DFT results

| formula | system | functional | remark | electronic reaction energy [eV] | reaction free energy with each gas at 1 bar (200 °C) [eV] | reaction free energy with each gas at 1 bar (300 °C) [eV] | reaction free energy with each gas at 1 bar (400 °C) [eV] |
|---|---|---|---|---|---|---|---|
| the reaction Ru(CH3)Cp(CO)2(g) + 16 O3(g) → Ru(s) + 6 CO2(g) + 2 CO(g) + 16 O2(g) + 4 H2O(g) | - | r2SCAN+rVV10//rev-vdW-DF2 | this method missed its lab check, putting depositions too far uphill | -60.33 | -67.65 | -69.22 | -70.75 |
| the reaction MoO2Cl2(g) + 3 HCOOH(g) → Mo(s) + 3 CO2(g) + 2 HCl(g) + 2 H2O(g) | - | optB88-vdW//rev-vdW-DF2 | this method missed its lab check, putting depositions too far uphill | 0.74 | -1.18 | -1.54 | -1.90 |
| reaction Rh(Me-amd)(CO)2(g) + 9/4 O2(g) → Rh(s) + 2 CO2(g) + 2 HCN(g) + 2 CO(g) + 3 H2(g) + 1/2 H2O(g) | Me-amd: N,N'-dimethylacetamidinate | r2SCAN+rVV10//rev-vdW-DF2 | this method missed its lab check, putting depositions too far uphill | -3.60 | -8.34 | -9.16 | -9.98 |